{"compound": "α-cristobalite SiO2(101) with 4.9 single silanols per nm²", "system": "band of the Si-O stretch of O bonded to Mo and Si (mixed with the Mo-O stretch of O bonded to Mo and Si; one mode per cell) at the reacting site after the step O-MoCl3(OH)* + H2O → O-MoCl2(OH)2* + HCl (earlier: MoCl5 binds at O-H and loses Cl as HCl, then H2O replaces the grafted group's Cl with OH, releasing HCl), 1.6 nm² cell", "method": "r²SCAN+rVV10", "remark": "the product may have lower forms", "average bond length for the stretching mode [Å]": 1.655, "longitudinal Cartesian force constant between the bonded atoms [eV/Å²]": 16.9, "relative contribution of the named vibration to the band [%]": 54}